r²SCAN run on Mo₂CrPtN [P4/mmm], neutral Mo on the Pt site, cell size N_atoms = 30 (remark: doubtful) finished: avg. 1NN radial relaxation around the defect (+ outward, − inward) = -0.050 angstrom, maximum change in position of a host atom = 0.148 angstrom
r²SCAN run on InGa₃P₃As [Amm2], neutral P on the In site, cell size N_atoms = 32 finished: avg. 1NN radial relaxation around the defect (+ outward, − inward) = -0.081 angstrom, maximum change in position of a host atom = 0.176 angstrom
GGA-PBEsol run on Cd₅Zn₂Se₃Te₄ [P1], neutral missing Te atom (site 1 of 4), cell size N_atoms = 28 finished: avg. 1NN radial relaxation around the defect (+ outward, − inward) = -0.396 angstrom, maximum change in position of a host atom = 0.985 angstrom
r²SCAN run on TlCoB₂O₆ [R-3], neutral Co on the B site, cell size N_atoms = 30 finished: avg. 1NN radial relaxation around the defect (+ outward, − inward) = 0.102 angstrom, maximum change in position of a host atom = 0.342 angstrom
GGA-PBEsol run on Ba2UZnO6 [Fm-3m], neutral Zn-on-U antisite, 40-atom cell finished: avg. 1NN radial relaxation around the defect (+ outward, − inward) = 0.003 angstrom, maximum change in position of a host atom = 0.199 angstrom
r²SCAN run on Sr₂CaGa₂Ge₂ [Immm], neutral missing Ca atom, cell size N_atoms = 35 finished: avg. 1NN radial relaxation around the defect (+ outward, − inward) = 0.034 angstrom, maximum change in position of a host atom = 0.114 angstrom
r²SCAN run on Y₅Ir₂Sb [Fmmm], neutral missing Sb atom, cell size N_atoms = 32 finished: avg. 1NN radial relaxation around the defect (+ outward, − inward) = 0.030 angstrom, maximum change in position of a host atom = 0.073 angstrom
GGA-PBEsol run on HfSnS₂Te₂ [Imma], neutral S on the Sn site, cell size N_atoms = 24 finished: avg. 1NN radial relaxation around the defect (+ outward, − inward) = -0.099 angstrom, maximum change in position of a host atom = 0.398 angstrom
r²SCAN run on Ca2RuAgO6 [R3], neutral Ca vacancy (site 2 of 2), 40-atom cell (remark: doubtful: the run may have ended in a false, metastable or unconverged electronic or spin state) finished: avg. 1NN radial relaxation around the defect (+ outward, − inward) = 0.095 angstrom, maximum change in position of a host atom = 0.121 angstrom
r²SCAN run on HfPtNiZn [I-4m2], neutral Hf on the Pt site, cell size N_atoms = 32 finished: avg. 1NN radial relaxation around the defect (+ outward, − inward) = 0.031 angstrom, maximum change in position of a host atom = 0.125 angstrom
HSE run on MgHfTi₂O₇ [C2], neutral missing O atom (site 2 of 4), cell size N_atoms = 33 finished: avg. 1NN radial relaxation around the defect (+ outward, − inward) = 0.017 angstrom, maximum change in position of a host atom = 0.156 angstrom
r²SCAN run on Sc₃InN₄ [Cmmm], neutral missing Sc atom (site 2 of 3), cell size N_atoms = 32 finished: avg. 1NN radial relaxation around the defect (+ outward, − inward) = 0.153 angstrom, maximum change in position of a host atom = 0.173 angstrom
r²SCAN run on Ba₅LaO₆ [C2/m], neutral missing Ba atom (site 3 of 3), cell size N_atoms = 36 finished: avg. 1NN radial relaxation around the defect (+ outward, − inward) = 0.252 angstrom, maximum change in position of a host atom = 0.292 angstrom
r²SCAN run on CaPtPdGa₂ [P4/nmm], neutral Ga on the Ca site, cell size N_atoms = 30 finished: avg. 1NN radial relaxation around the defect (+ outward, − inward) = -0.010 angstrom, maximum change in position of a host atom = 0.255 angstrom
r²SCAN run on Nb3WO6 [P1], neutral O vacancy (site 1 of 2), 30-atom cell (remark: doubtful: the cells may differ in a second way, such as a distortion that only some of them made, so their differences needn't come from the stated change) finished: avg. 1NN radial relaxation around the defect (+ outward, − inward) = -0.142 angstrom, maximum change in position of a host atom = 0.267 angstrom
r²SCAN run on B₆N₅P [Pmm2], neutral missing P atom, cell size N_atoms = 48 finished: avg. 1NN radial relaxation around the defect (+ outward, − inward) = -0.131 angstrom, maximum change in position of a host atom = 0.435 angstrom
r²SCAN run on Hf₅Cu₃ [P4/mmm], neutral missing Cu atom (13-fold site), cell size N_atoms = 32 finished: avg. 1NN radial relaxation around the defect (+ outward, − inward) = -0.035 angstrom, maximum change in position of a host atom = 0.087 angstrom
r²SCAN run on Sc₅AsTe₅ [C2/m], neutral missing Sc atom (site 3 of 3), cell size N_atoms = 33 finished: avg. 1NN radial relaxation around the defect (+ outward, − inward) = 0.006 angstrom, maximum change in position of a host atom = 0.101 angstrom
HSE run on NiV2O6 [C2/c], neutral V vacancy, 36-atom cell finished: avg. 1NN radial relaxation around the defect (+ outward, − inward) = 0.296 angstrom, maximum change in position of a host atom = 0.393 angstrom
r²SCAN run on Ag₃Cu [P4/mmm], neutral missing Cu atom, cell size N_atoms = 32 finished: avg. 1NN radial relaxation around the defect (+ outward, − inward) = -0.033 angstrom, maximum change in position of a host atom = 0.060 angstrom
r²SCAN run on ZrAl₃ [C2/m], neutral Zr on the Al site (site 3 of 3), cell size N_atoms = 32 finished: avg. 1NN radial relaxation around the defect (+ outward, − inward) = 0.037 angstrom, maximum change in position of a host atom = 0.091 angstrom
r²SCAN run on MgCdZnSe₃ [P3m1], neutral missing Mg atom, cell size N_atoms = 54 finished: avg. 1NN radial relaxation around the defect (+ outward, − inward) = -0.074 angstrom, maximum change in position of a host atom = 0.130 angstrom
r²SCAN run on Ni₂HfGe₂ [I4/mmm], neutral missing Ni atom, cell size N_atoms = 25 finished: avg. 1NN radial relaxation around the defect (+ outward, − inward) = -0.228 angstrom, maximum change in position of a host atom = 0.231 angstrom
r²SCAN run on Sc6IrSb2 [P31m], neutral Sb vacancy, 27-atom cell finished: avg. 1NN radial relaxation around the defect (+ outward, − inward) = 0.021 angstrom, maximum change in position of a host atom = 0.219 angstrom
rVV10 run on VW₂TaS₈ [P3m1], neutral missing W atom (site 2 of 2), cell size N_atoms = 36 finished: avg. 1NN radial relaxation around the defect (+ outward, − inward) = 0.021 angstrom, maximum change in position of a host atom = 0.334 angstrom
r²SCAN run on CoPd5As [P4/mmm], neutral Pd vacancy (12-fold site), 28-atom cell finished: avg. 1NN radial relaxation around the defect (+ outward, − inward) = -0.042 angstrom, maximum change in position of a host atom = 0.073 angstrom
r²SCAN run on ZrTi₂SiO₈ [Cmmm], neutral Si on the Zr site, cell size N_atoms = 48 finished: avg. 1NN radial relaxation around the defect (+ outward, − inward) = -0.229 angstrom, maximum change in position of a host atom = 0.268 angstrom
r²SCAN run on Li₂MgZnN₂ [R3m], neutral missing Li atom (site 1 of 2), cell size N_atoms = 24 finished: avg. 1NN radial relaxation around the defect (+ outward, − inward) = -0.047 angstrom, maximum change in position of a host atom = 0.146 angstrom
r²SCAN run on PtNi5Al6 [P4/mmm], neutral Ni vacancy (site 3 of 3), 48-atom cell finished: avg. 1NN radial relaxation around the defect (+ outward, − inward) = -0.051 angstrom, maximum change in position of a host atom = 0.134 angstrom
r²SCAN run on SnSi5CGe5 [Pmm2], neutral Si vacancy (site 1 of 5), 48-atom cell finished: avg. 1NN radial relaxation around the defect (+ outward, − inward) = -0.231 angstrom, maximum change in position of a host atom = 0.370 angstrom
r²SCAN run on TiPd6In [P4/mmm], neutral Ti-on-Pd antisite (next to 8 Pd and 4 Ti), 32-atom cell finished: avg. 1NN radial relaxation around the defect (+ outward, − inward) = 0.001 angstrom, maximum change in position of a host atom = 0.144 angstrom
r²SCAN run on TiMnRh₂ [P4/mmm], neutral Rh on the Mn site, cell size N_atoms = 32 finished: avg. 1NN radial relaxation around the defect (+ outward, − inward) = 0.001 angstrom, maximum change in position of a host atom = 0.086 angstrom